Calculated properties

crystal	space group	theory	volume per atom [Å3/atom]
rhombohedral YInN₂	R3̄m, #166	DFT-LDA	13